Calculated properties

[HSE06] rutile MgF2, interstitial Cr (remark: this charge state isn't settled): nearest-neighbour Cr–F distance, charge state +3 = 1.87 angstrom, nearest-neighbour Cr–F distance, charge state +2 = 1.90 angstrom, nearest-neighbour Cr–F distance, charge state +1 = 1.96 angstrom, nearest-neighbour Cr–F distance, charge state 0 = 1.90 angstrom, nearest-neighbour Cr–F distance, charge state -1 = 2.11 angstrom